DFT results

compound, system, method, remark, result
InGaZnO4 in a low-density amorphous state at 4.75 g/cm³, "O atom (bonded to 2 In and 1 Zn; 1.80 Å from the defect) at interstitial H (charge -1; as a hydroxyl; nearest metals Ga at 2.5 Å, Zn at 2.7 Å, In at 2.8 Å, In at 3.1 Å and In at 3.1 Å)", r2SCAN meta-GGA, "not checked against measurements; a learned potential made the glass; metals trap two of the electrons, and in HSE06 such forms are almost never as stable as charge +1; includes a lasting rearrangement of the glass; without the cell's charged background, about 0.2 eV higher per unit of positive charge; with the core hole its sign may differ", "O 1s binding energy shift in the initial-state approximation, relative to the O mean in the pristine film 0.08 eV; initial-state chemical shift of the O 1s XPS binding energy from the same atom's defect-free value 0.59 eV"
"amorphous multicomponent oxide with In, Ga and Zn cations in a mole ratio of 2:1:2", "O atom (bonded to 2 Ga and 1 Zn; 3.81 Å from the defect) at interstitial H (charge -1; as H on metal; nearest metals Zn at 1.7 Å, Zn at 1.7 Å, In at 2.7 Å, In at 3.2 Å and Zn at 3.4 Å)", r2SCAN meta-GGA, "not checked against measurements; a learned potential made the glass; usually not the lowest form at this charge; without the cell's charged background, about 0.2 eV higher per unit of positive charge; with the core hole its sign may differ", "O 1s binding energy shift in the initial-state approximation, relative to the O mean in the pristine film -0.20 eV; initial-state chemical shift of the O 1s XPS binding energy from the same atom's defect-free value -0.11 eV"
"amorphous multicomponent oxide with In, Ga and Zn cations in a mole ratio of 1:2:1", "O atom (bonded to 3 In and 1 Ga; 3.24 Å from the defect) at an O vacancy holding two H (charge 0; as two H on metals; the missing O was bonded to 1 Ga and 3 Zn; nearest metals Zn at 1.7 Å, Zn at 1.9 Å, Zn at 1.9 Å, Ga at 2.4 Å and In at 3.5 Å)", r2SCAN meta-GGA, not checked against measurements; a learned potential made the glass; includes a lasting rearrangement of the glass; with the core hole its sign may differ, "O 1s binding energy shift in the initial-state approximation, relative to the O mean in the pristine film 0.39 eV; initial-state chemical shift of the O 1s XPS binding energy from the same atom's defect-free value 0.06 eV"
"amorphous multicomponent oxide with In, Ga and Zn cations in a mole ratio of 2:2:1", "O atom (neighbours Ga at 1.83 Å (which has 4 O), In at 2.24 Å (6 O), In at 2.24 Å (6 O)), no defects, quench #2", r2SCAN meta-GGA, not checked against measurements; a learned potential made the glass, "O 1s binding energy shift in the initial-state approximation, relative to the O mean in the pristine film 0.13 eV"
a-Al2O3/a-In3GaZn2O8 stack, model's only O atom bonded to two Zn and one In in the amorphous In3GaZn2O8 in a stack, PBEsol on HSE06 geometries, atoms' shifts narrowly missed their lab check; one small model of the interface, initial-state O 1s chemical shift referenced to the mean peak position inside the amorphous In3GaZn2O8 layer -0.53 eV
amorphous InGaO_x (In/Ga = 3/1), "O atom (bonded to 2 In and 1 Ga; to 3 In and 1 Ga without the defect; 3.45 Å from the defect) at an O vacancy (charge 0; the missing O was bonded to 3 In and 1 Ga; nearest metals In at 1.9 Å, In at 2.2 Å, In at 2.5 Å, Ga at 3.1 Å and Ga at 3.5 Å)", r2SCAN meta-GGA, not checked against measurements; a learned potential made the glass; it may ionize in a larger cell; includes a lasting rearrangement of the glass; with the core hole its sign may differ, "O 1s binding energy shift in the initial-state approximation, relative to the O mean in the pristine film -0.13 eV; initial-state chemical shift of the O 1s XPS binding energy from the same atom's defect-free value -0.75 eV"
amorphous In-Ga-Zn oxide (In:Ga:Zn = 3:1:2), "O atom (bonded to 3 In and 1 Ga; 2.35 Å from the defect) at interstitial H (charge -1; as H on metal; nearest metals In at 1.8 Å, Ga at 2.2 Å, Zn at 2.3 Å, In at 3.1 Å and In at 3.3 Å)", r2SCAN meta-GGA, "not checked against measurements; a learned potential made the glass; usually not the lowest form at this charge; without the cell's charged background, about 0.2 eV higher per unit of positive charge; with the core hole its sign may differ", "O 1s binding energy shift in the initial-state approximation, relative to the O mean in the pristine film 0.01 eV; initial-state chemical shift of the O 1s XPS binding energy from the same atom's defect-free value -0.19 eV"
"amorphous multicomponent oxide with In, Ga and Zn cations in a mole ratio of 4:2:3", "O atom (bonded to 2 In and 1 Zn; to 3 In and 1 Zn without the defect; 2.69 Å from the defect) at interstitial H (charge -1; as a hydroxyl; nearest metals Zn at 2.3 Å, Zn at 2.5 Å, Zn at 2.7 Å, In at 2.7 Å and In at 2.8 Å)", r2SCAN meta-GGA, "not checked against measurements; a learned potential made the glass; it may ionize in a larger cell; metals trap two of the electrons, and in HSE06 such forms are almost never as stable as charge +1; without the cell's charged background, about 0.2 eV higher per unit of positive charge; with the core hole its sign may differ", "O 1s binding energy shift in the initial-state approximation, relative to the O mean in the pristine film 0.01 eV; initial-state chemical shift of the O 1s XPS binding energy from the same atom's defect-free value 0.08 eV"
"amorphous multicomponent oxide with In, Ga and Zn cations in a mole ratio of 1:1:2", "O atom (bonded to 1 Ga and 2 Zn; 3.70 Å from the defect) at an O vacancy (charge 0; the missing O was bonded to 2 Ga and 1 Zn; nearest metals Ga at 1.5 Å, Ga at 1.8 Å, Ga at 3.2 Å, Zn at 3.3 Å and Zn at 3.4 Å)", r2SCAN meta-GGA, not checked against measurements; a learned potential made the glass; includes a lasting rearrangement of the glass; with the core hole its sign may differ, "O 1s binding energy shift in the initial-state approximation, relative to the O mean in the pristine film -0.62 eV; initial-state chemical shift of the O 1s XPS binding energy from the same atom's defect-free value -0.04 eV"
amorphous InZnO_x (In/Zn = 1/3), "O atom (neighbours Zn at 1.93 Å (which has 3 O), Zn at 2.00 Å (4 O), In at 2.09 Å (5 O), In at 2.13 Å (6 O); 2.77 Å from the defect) at an O vacancy holding one H (charge +1; as H on metal; the missing O was bonded to 2 In and 2 Zn; nearest metals Zn at 1.8 Å, Zn at 2.3 Å, In at 2.5 Å, In at 2.6 Å and Zn at 2.8 Å)", r2SCAN meta-GGA, "not checked against measurements; a learned potential made the glass; without the cell's charged background, about 0.2 eV higher per unit of positive charge; with the core hole its sign may differ", "O 1s binding energy shift in the initial-state approximation, relative to the O mean in the pristine film -0.34 eV; initial-state chemical shift of the O 1s XPS binding energy from the same atom's defect-free value 0.27 eV"
"amorphous multicomponent oxide with In, Ga and Zn cations in a mole ratio of 5:1:3", "O atom (bonded to 4 In; 3.03 Å from the defect) at interstitial H (charge -1; as a hydroxyl; nearest metals Ga at 2.4 Å, Ga at 2.6 Å, Zn at 2.6 Å, In at 2.7 Å and In at 2.8 Å)", r2SCAN meta-GGA, "not checked against measurements; a learned potential made the glass; it may ionize in a larger cell; metals trap two of the electrons, and in HSE06 such forms are almost never as stable as charge +1; includes a lasting rearrangement of the glass; without the cell's charged background, about 0.2 eV higher per unit of positive charge; with the core hole its sign may differ", "O 1s binding energy shift in the initial-state approximation, relative to the O mean in the pristine film -0.31 eV; initial-state chemical shift of the O 1s XPS binding energy from the same atom's defect-free value 0.08 eV"
"amorphous multicomponent oxide with In, Ga and Zn cations in a mole ratio of 2:1:1", "O atom (bonded to 3 In; to 4 In without the defect; 2.53 Å from the defect) at interstitial H (charge -1; as a hydroxyl; nearest metals Ga at 2.5 Å, Ga at 2.6 Å, In at 2.7 Å, In at 2.7 Å and In at 2.8 Å)", r2SCAN meta-GGA, "not checked against measurements; a learned potential made the glass; metals trap two of the electrons, and in HSE06 such forms are almost never as stable as charge +1; includes a lasting rearrangement of the glass; without the cell's charged background, about 0.2 eV higher per unit of positive charge; with the core hole its sign may differ", "O 1s binding energy shift in the initial-state approximation, relative to the O mean in the pristine film -0.32 eV; initial-state chemical shift of the O 1s XPS binding energy from the same atom's defect-free value -0.08 eV"